Simulation summary

Nb2S3Se (P-6m2, no. 187), P3m1 order with 15% unlike pairs by GFN1-xTB (tight binding) => mean density of states in a window of roughly ±0.4 eV centred on E_F 1.023 states/eV per atom, total energy minus that of the P3m1 configuration in which 20% of pairs are unlike -16.25 meV atom⁻¹
Mo6Co7 (R-3m), +0.8% biaxial strain in the (0001) plane by WC => mean density of states in a window of roughly ±0.4 eV centred on E_F 1.173 states/eV per atom, spin polarization ratio near the Fermi energy -5.67 %, largest on-site spin moment 1.043 μ_B
SrCaPt6O8 (Pm-3) by PBEsol => mean density of states in a window of roughly ±0.4 eV centred on E_F 0.203 states/eV per atom
W3MoS2Te6 (Pm, no. 6), at 4 GPa by LDA => mean density of states in a window of roughly ±0.4 eV centred on E_F 0.329 states/eV per atom
Ta3Nb3As2P4 (Cm, no. 8), -2% biaxial strain in the (001) plane by PBE => mean density of states in a window of roughly ±0.4 eV centred on E_F 0.224 states/eV per atom, strain energy 12.38 meV atom⁻¹, average in-plane stress (σ_xx + σ_yy)/2 (tensile > 0) -6.071 GPa
Fe4AsP (P4mm, no. 99), -1.2% biaxial strain in the (001) plane by revPBE => mean density of states in a window of roughly ±0.4 eV centred on E_F 0.963 states/eV per atom, largest on-site spin moment 1.847 μ_B
Ta2Nb3MoC6 (P3m1, no. 156), -3% biaxial strain in the (11-20) plane by PBEsol => mean density of states in a window of roughly ±0.4 eV centred on E_F 0.362 states/eV per atom, strain energy 45.42 meV atom⁻¹, average in-plane stress (σ_xx + σ_yy)/2 (tensile > 0) -22.95 GPa
TiNb3Rh6Al2 (P-3m1, no. 164) by r2SCAN => mean density of states in a window of roughly ±0.4 eV centred on E_F 0.764 states/eV per atom